Simulation summary

LDA predicts that CaF2 (space group Fm-3m) (-0.5% biaxial strain in the (111) plane) has a mean electron effective mass of 0.55 electron masses. WC gives Al4AsP3 (space group I-42m, #121) a mean electron effective mass of 0.30 electron masses. r²SCAN predicts that MoO6W (space group Amm2, #38) (ε_biax = +1.6% in the (001) plane) has a mean electron effective mass of 0.43 electron masses. GGA-PBEsol gives AlCdInO4 (space group R3m, #160) (ε_biax = -0.75% in the (0001) plane) a mean electron effective mass of 0.22 electron masses. LDA predicts that AlGa3O6 (space group R3, #146) (+3% biaxial strain parallel to (0001), zero out-of-plane strain) has a mean electron effective mass of 0.22 electron masses. GGA-PBEsol gives O2PbSeZr (space group P4/mmm, #123) a mean electron effective mass of 0.14 electron masses. GGA-PBEsol gives rhombohedral BiAlO3 (space group R3c) (-3% biaxial strain in the (0001) plane, other dimensions held) a mean electron effective mass of 0.36 electron masses. GGA-PBE predicts that CdHg2S5Zn2 (space group Imm2, #44) (+1.5% biaxial strain parallel to (010), zero out-of-plane strain) has a mean electron effective mass of 0.07 electron masses.